First-principles data

crystal & symmetry & case & expt. & theory & remark & WF [eV] \\
\hline
(100) Co5Pd2 surface & C2/m, No. 12 & 8.4 Å thin film & - & r²SCAN & - & 4.56 \\
(11-20) Ru surface & R-3m, No. 166 & 5.4 Å thin film & Ru (hcp, P63/mmc): work function 4.71 eV (298 K) & r²SCAN & - & 4.51 \\
(11-20) PbSnTe2 surface & R-3m, No. 166 & 11.2 Å thin film & - & GGA-PBEsol & - & 4.36 \\
SrCaGa2 & Amm2 & (010) surface, 6.2 Å film & - & r²SCAN & - & 2.86 \\
NbRuCu & I4mm & (110) surface, 11.4 Å film & - & BEEF-vdW & - & 4.75 \\
(0001) Au3Ag surface & P63/mmc, No. 194 & 9.6 Å thin film & - & HSE & doubtful & 4.85 \\
(100) Pt2Ni5Ga2 surface & C2/m, No. 12 & 10.5 Å thin film & - & GGA-PBEsol & - & 4.63 \\
(110) Ca3ZrPd4 surface & P4/mmm, No. 123 & 7.2 Å thin film & - & HISS & - & 3.31 \\
InSe2 & - & neutral selenium on the indium site in a sheet, periodic cell with 24 atoms & - & HSE & doubtful & 6.01 \\
(110) Zr5Se4 surface & I4/m, No. 87 & 7.3 Å thin film & - & BEEF-vdW & - & 3.77 \\
Cu3Sn & P63/mmc & (10-10) surface, 9.5 Å film & - & HISS & doubtful: the k-mesh, or the interpolation on it, may be too coarse & 4.38 \\
MgLaSi2 & I41/amd & (110) surface, 7.6 Å film & - & r2SCAN+SOC & - & 3.63 \\